Simulation summary

Task: estimate the LAK result for Sr2ScNbO6 (space group Fm-3m, cubic).
Answer: ΔHf -3.40 eV/atom

Q: What does r²SCAN give for In2Ga2Sb3As (space group Pm)?
A: The average Sb-site bond length (4 nearest neighbors) is 2.730 angstrom.